Simulation summary

DD-RSH-CAM predicts that monoclinic Ca$_2$HgO$_2$I$_2$ [C2/m] has a theoretical E$_g$ (direct) of 4.359 eV.